Calculated properties

1. AlN (space group P63mc), ordered alloy with Mg on 1 of 8 Al sites, wurtzite structure, neutral Al7MgN8 cell of symmetry P3m1, in shear on (10-10) along [-12-10], other stresses relaxed: DFT (r2SCAN) magnetic moment (per 16-atom cell, at 0% shear strain) 1 μB, magnetic moment (per 16-atom cell, at 1.4% shear strain) 1 μB, magnetic moment (per 16-atom cell, at 3.5% shear strain) 1 μB, magnetic moment (per 16-atom cell, at 7% shear strain) 1 μB, magnetic moment (per 16-atom cell, at 10.5% shear strain) 1 μB, magnetic moment (per 16-atom cell, at 14% shear strain) 0.99 μB
2. MeOH adsorbed on θ-TaN(0001), with a full layer of NH in the places of the next N, not dissociated, surface concentration 1.12E14 cm-2: r²SCAN+rVV10 (remark: an idealized termination) net Bader charge on the adsorbate -0.03 e, work function change on adsorption 0.40 eV
3. gaseous WF5(NEt2), name: (diethylamido)pentafluorotungsten: ωB97X-D3(BJ) zero-point energy 4.159 eV
4. clean (110) surface of molybdenum, butanethiol adsorbed, A = 1.12 nm² per cell: rev-vdW-DF2//r²SCAN+rVV10 (remark: this method missed its lab check on desorption) molecular adsorption energy (negative if bound) -1.85 eV
5. hexagonal NbSi<sub>2</sub> (space group P6<sub>2</sub>22), Cl substituting for Nb in an off-center position: RPBE (remark: not checked against measurements) formation energy relative to that of Cl's most stable site (extreme Nb-rich limit, where a native defect costs no energy) 5.04 eV, formation energy relative to that of Cl's most stable site (extreme Si-rich limit, where a native defect costs no energy) 0.00 eV, formation energy relative to that of Cl's most stable site (chemical potentials midway between their two extremes) 1.89 eV
6. orthorhombic Ni<sub>3</sub>Sn (space group Pmmn), a < b setting: RPBE + Boltzmann transport (remark: the same calculation in r2SCAN missed its lab check) electron mean free path at 295 K, as ρλ over the phonon-limited resistivity (along a) 11.6 nm, electron mean free path at 295 K, as ρλ over the phonon-limited resistivity (along b) 12.3 nm, electron mean free path at 295 K, as ρλ over the phonon-limited resistivity (along c) 11.7 nm, current-weighted electron mean free path at 295 K (along a) 12.4 nm, current-weighted electron mean free path at 295 K (along b) 13.0 nm, current-weighted electron mean free path at 295 K (along c) 12.5 nm
7. phosphosilicate glass (PSG) with P:Si = 1:8 (Si<sub>32</sub>P<sub>4</sub>O<sub>74</sub> model), one NH3 molecule, diffusion bottleneck of a single cell, in an Si7O7 ring, centered 2.44 Å from the closest atom of the guest-free glass, closest contact d(H–O) = 2.03 Å: transition-state theory on r²SCAN+rVV10 (remark: not checked against measurements; the glass is a bond-switching model; may hold only below about 10^3 Pa; uncertain by an order of magnitude or more; a real film may be far more permeable) log10 of the permeability in mol/(m s Pa) (that cell's, dilute gas, 25 °C) -19.1
8. SiH* on Rh(211): r²SCAN+rVV10//rev-vdW-DF2 (remark: the same calculation in rev-vdW-DF2 missed its lab check; the slab's lower magnetic state isn't used) formation energy (against SiH4(g) and H2(g)) -2.93 eV